Calculated properties

| compound | symmetry | functional | remark | result | measured |
|---|---|---|---|---|---|
| GaN: GaN with 3 N removed, in charge state +2, structure 69440c | - | Our DFT code (PBEsol) | - | E − E_start -0.37 eV | - |
| rhombohedral MgSO₄ | R3̄c, rhombohedral | DD-r2SCANH | - | DD-r2SCANH minimum direct gap minus fundamental gap 0.00 eV | - |
| Pd6As2P | P-62m | DFT (r2SCAN) | - | ρ 9.99 g/cc; signed distance to the hull of all other phases (positive above) 33 meV/atom; cohesive energy 4.14 eV/atom; electronic DOS g(EF) 0.48 per eV per atom | - |
| orthorhombic Ba₅Cd₄Zn₆O₁₅ | Immm, orthorhombic | hybrid DFT (HSE06) | - | theoretical bandgap 2.20 eV | - |
| InP:Zn (N_Zn = 10^16.72 cm⁻³, T_growth = 1000 °C, anion share = 0.48) | - | VASP (PBEsol with hybrid band edges) | in holes, at the solubility limit | log₁₀(doping limit/cm⁻³) 18.88 | - |
| HfO2: polar orthorhombic HfO2 with 1 N added and 3 O removed, in charge state −1, structure 151926 | - | Our DFT code (PBEsol) | - | E − E_start -0.46 eV | - |
| tetragonal RbBF₄ | P4₂/nmc, tetragonal | an estimate of Eu²⁺'s light (r2SCAN+U ΔSCF and a learned potential's force constants) | - | estimated FWHM of the Eu²⁺ emission band at room temperature 190 meV | - |
| NaF | P63/mmc | DFT (r2SCAN) | - | theoretical minimum direct energy gap 7.17 eV | NaF (Fm-3m): band gap = 11.5 eV (approximate) |
| tetragonal SrAl₄(100) surface | I4/mmm, tetragonal | r2SCAN+rVV10 | - | surface energy σ 0.97 J/m2 | - |
| monoclinic Hg₅P₂Cl₄ | P2₁, monoclinic | r2SCAN+rVV10 | - | mean atomic volume 27.8 Å^3/atom | - |
| Si_(1−x)Ge_x (x = 40%) doped with 10^20 cm⁻³ Ga and grown at 750 °C | - | VASP (PBEsol with hybrid band edges) | - | log10 of the hole concentration in cm⁻³ 20.00; thermal ionisation energy of the acceptor 0.0291 eV; base-10 logarithm of the compensating charge per cubic centimeter 15.25 | - |
| trigonal YPt₂TlP₂ | P3̄m1, trigonal | DFT (r2SCAN) | - | ρ 9.87 g/cc; signed distance to the hull of all other phases (positive above) 119 meV/atom; cohesive energy 4.94 eV/atom; electronic DOS g(EF) 0.37 per eV per atom | - |
| HfCu2P2 | P-3m1 | DFT (r2SCAN) | - | ρ 8.05 g/cc; cohesive energy 4.92 eV/atom; electronic DOS g(EF) 0.101 per eV per atom | - |
| Zn2TaN3 | P-3m1 | HSE06+D3 | - | total magnetic moment per atom 0.00 μB/atom | - |
| monoclinic TlPb₂BrCl₆ | P2₁/m, monoclinic | r2SCAN+rVV10 | - | ρ 5.36 g/cc; signed distance to the hull of all other phases (positive above) 34 meV/atom; cohesive energy 2.96 eV/atom | - |
| perovskite BaSnO₃ | - | hybrid DFT (HSE06) | - | theoretical minimum direct energy gap 2.95 eV | smallest direct gap = 3.5 eV (cubic perovskite, approximate) |